Simulation summary

DD-r2SCANH with spin-orbit coupling run on 3R-indium monoselenide finished: calculated band gap = 1.5 eV [experiment: band gap = 1.26 eV (γ, single crystal, 300 K, direct)]
r2SCAN meta-GGA run on Ta₃Ni₅Sb₅ (#5) finished: calculated band gap = 0.6 eV
DD-r2SCANH with spin-orbit coupling run on PtGeSe (#198) finished: calculated band gap = 1.0 eV
HSE06 hybrid DFT run on Be₈Hg₂Po₇Te₃ (#1) finished: calculated band gap = 2.0 eV
r2SCAN+rVV10 run on Cs₁₀Si₄Te₃ (#160) finished: calculated band gap = 1.5 eV
HSE06 hybrid DFT run on Tl₃Al₅O₁₂ (#230) finished: calculated band gap = 2.5 eV
G0W0 with spin-orbit coupling run on Cd₂SiS₄ (#62) finished: calculated band gap = 3.1 eV
r2SCAN meta-GGA run on SrPrAlO₄ (#107) (remark: 4f levels left out) finished: calculated band gap = 3.7 eV
HSE06+D3 run on LuAlTe₃ (#62) finished: calculated band gap = 1.7 eV
HSE06 hybrid DFT run on Ag₂HgSiSeS₃ (#8) finished: calculated band gap = 1.3 eV
HSE06+D3 run on Mg5TeSe3S (Cm) finished: calculated band gap = 1.8 eV
r2SCANh run on Cd₇AlP₁₆ (#1) finished: calculated band gap = 0.9 eV
HSE06 hybrid DFT run on Mg₇Cu₈CdP₈ (#115) finished: calculated band gap = 1.2 eV
r2SCAN+rVV10 run on NaBiTiO4 (P21/c) finished: calculated band gap = 3.1 eV
DD-RSH-CAM with spin-orbit coupling run on MgZnO₂ (#141) finished: calculated band gap = 5.3 eV [experiment: Mg0.5Zn0.5O (alloy): band gap = 4.5 eV (film)]
DD-r2SCANH with spin-orbit coupling run on LiAlSn₂F₁₂ (#163) finished: calculated band gap = 10.7 eV
HSE06 hybrid DFT run on AlSiNTe2 (P3m1) finished: calculated band gap = 1.1 eV
HSE06 hybrid DFT run on Cs₂SiTe₃ (#12) finished: calculated band gap = 1.8 eV
HSEsol run on Cs₂₄Sn₇P₂Te₂₃ (#1) finished: calculated band gap = 1.1 eV
HSE06 hybrid DFT run on Ca₃Mn₂O₅ (#166) finished: calculated band gap = 4.2 eV
HSE06 hybrid DFT run on Ba₃ScZr₂O₈F (#99) finished: calculated band gap = 4.2 eV
r2SCAN meta-GGA run on WSi2P4 (R3m) finished: calculated band gap = 0.6 eV
HSE06 hybrid DFT run on MgHg₂Cd₂Se₅ (#119) finished: calculated band gap = 1.0 eV
HSE06 hybrid DFT run on Ba₃Si₄Te (#62) finished: calculated band gap = 1.9 eV